formula; space group; theory; calculated direct gap Eg^dir [eV]
MgGe₃Se₆; R3, no. 146; DFT-HSE06; 1.10
Tl₂SnI₆; Fm-3m, no. 225; DFT-HSE06; 0.60